DFT results

freestanding (011)-oriented HfO<sub>2</sub> thin film 8 cation layers thick, cut from the ferroelectric orthorhombic Pca2_1 phase, polar axis c, with 2 H2O taken up on each face and 1 × (H⁺ taken off on the positive face and H⁺ added on the negative face) per 37 Å² cell by one-shot HSE06 on r²SCAN+rVV10 orbitals and geometries (remark: not checked against measurements; sensitive to the arrangement of H; the k-mesh can miss a band edge) -> electron affinity (from the bulk band edge, polarization's positive face) 1.93 eV, electron affinity (from the bulk band edge, polarization's negative face) 0.55 eV
free-standing (112) slab of tetragonal (P42/nmc) ZrO<sub>2</sub> with 8 cation layers, indexed on a 3.6 × 3.6 × 5.2 Å cell, with 1 × (O replaced by 2 Cl) on each face per 37 Å² cell by one-shot HSE06 on r²SCAN+rVV10 orbitals and geometries (remark: not checked against measurements; it may have no barrier to the lower form; only metastable; the k-mesh can miss a band edge) -> electron affinity (from the bulk band edge, mean of both faces) 4.09 eV
freestanding (011)-oriented Hf<sub>0.5</sub>Zr<sub>0.5</sub>O<sub>2</sub> thin film 8 cation layers thick, cut from the ferroelectric orthorhombic Pca2_1 phase, polar axis c, Hf and Zr in alternate planes, with 1 × (NH2⁻ added on the positive face and H⁺ added on the negative face) per 37 Å² cell by one-shot HSE06 on r²SCAN+rVV10 orbitals and geometries (remark: not checked against measurements; sensitive to the arrangement of H; the k-mesh can miss a band edge) -> electron affinity (from the bulk band edge, polarization's positive face) 2.04 eV, electron affinity (from the bulk band edge, polarization's negative face) 1.11 eV